{"formula": "ordered W0.5Mo0.5Ge2", "sg": "No. 123", "xc": "r2SCAN+SOC", "theoretical energy gap [eV]": 0.00}
{"formula": "Sn3SeTe2", "sg": "No. 164", "xc": "r²SCAN", "theoretical energy gap [eV]": 0.00}
{"formula": "Mg6RhAg2", "sg": "No. 164", "xc": "PBEsol+DMFT", "theoretical energy gap [eV]": 0.00}
{"formula": "Ag2CdGeS4", "sg": "I-42m", "case": "(100) surface, 8.4 Å film", "experimental value": "bulk Ag2CdGeS4 (orthorhombic, Pna2_1, Pna21): band gap 2.32 eV", "xc": "HSE", "theoretical energy gap [eV]": 1.35}
{"formula": "Y4CS3", "sg": "No. 139", "case": "(100) surface, d_slab = 5.4 Å", "xc": "HSE", "theoretical energy gap [eV]": 0.00}
{"formula": "Cu7Al6", "sg": "No. 166", "xc": "HSE", "theoretical energy gap [eV]": 0.00}
{"formula": "Ir2Ni8Zn", "sg": "No. 12", "case": "(001) surface, d_slab = 10.9 Å", "xc": "BEEF-vdW", "theoretical energy gap [eV]": 0.00}
{"formula": "RbSb", "sg": "No. 14", "case": "(010) surface, d_slab = 7.2 Å", "experimental value": "bulk RbSb (phase not stated): band gap 0.88 eV", "xc": "HSE", "theoretical energy gap [eV]": 0.51}
{"formula": "CaTiIr2Ge", "sg": "No. 119", "case": "(100) surface, d_slab = 6.0 Å", "xc": "HSE12s", "theoretical energy gap [eV]": 0.00}
{"formula": "Ga4AlN2As3", "sg": "No. 160", "xc": "HSE", "theoretical energy gap [eV]": 0.00}
{"formula": "Fe3Ga2", "sg": "No. 166", "case": "(11-20) surface, d_slab = 8.1 Å", "xc": "HSE12", "theoretical energy gap [eV]": 0.00}
{"formula": "SbSeCl", "sg": "No. 186", "case": "free-standing 2D crystal, 2-layer", "xc": "evGW0@r2SCAN", "theoretical energy gap [eV]": 1.70}
{"formula": "LaRhSn2", "sg": "No. 63", "xc": "GGA-PBEsol", "theoretical energy gap [eV]": 0.00}
{"formula": "WPt5", "sg": "R32", "case": "(10-10) surface, 5.5 Å film", "xc": "HSE", "theoretical energy gap [eV]": 0.00}
{"formula": "SrLaCo", "sg": "No. 63", "case": "(001) surface, d_slab = 9.8 Å", "xc": "HSE", "theoretical energy gap [eV]": 0.00}
{"formula": "Au3In2Sn", "case": "(010) slab, thickness ≈ 8 Å, indices referred to the ordered cell", "xc": "HSE", "theoretical energy gap [eV]": 0.00}
{"formula": "Ba2AuN", "sg": "No. 166", "case": "(11-20) surface, d_slab = 14.0 Å", "xc": "HSE12s+SOC", "theoretical energy gap [eV]": 1.01}
{"formula": "RhBi4", "sg": "No. 125", "case": "(110) surface, d_slab = 13.3 Å", "experimental value": "bulk RhBi4 (hexagonal): band gap 0 eV (a metal, no gap)", "xc": "HSE", "theoretical energy gap [eV]": 0.00}
{"formula": "TaWMo2", "sg": "Imm2", "case": "(010) surface, 9.0 Å film", "xc": "LDA (VWN)", "theoretical energy gap [eV]": 0.00}
{"formula": "Al2GaP2As", "sg": "No. 44", "case": "(010) surface, d_slab = 7.8 Å", "xc": "r²SCAN", "theoretical energy gap [eV]": 1.52}
{"formula": "ScMnGe", "sg": "P-62m", "xc": "HSE", "theoretical energy gap [eV]": 0.00}
{"formula": "CsGaCl3", "sg": "No. 2", "case": "(010) surface, d_slab = 13.3 Å", "xc": "HSE", "theoretical energy gap [eV]": 5.05}
{"formula": "ZrCr3Mo3P4", "sg": "No. 187", "xc": "GGA-PBEsol", "theoretical energy gap [eV]": 0.00}
{"formula": "IrPTe", "sg": "No. 198", "xc": "GGA-PBEsol", "theoretical energy gap [eV]": 0.71}